Computed values

* RbRuO2 (space group C2/c), at 1.5 GPa: DFT-PBEsol average volume per atom 18.6 Å^3/atom
* SrCaPdNiAs4 (space group P1), uniaxial strain ∥ [100]: +0.5%: DFT-PBEsol average volume per atom 20.0 Å^3/atom